DFT results

HSE06-D3//r2SCAN+rVV10 gives NbCl5 on an a-SiO2 surface with an OH density of 4.1 nm⁻² (associative (non-dissociative) adsorption at 0.69 nm⁻²) (remark: the same calculation in r2SCAN+rVV10 missed its lab check; one small patch, and a learned potential made the glass; the surface is metastable, as it has a lower form) an adsorption energy (negative if bound) of -1.13 eV.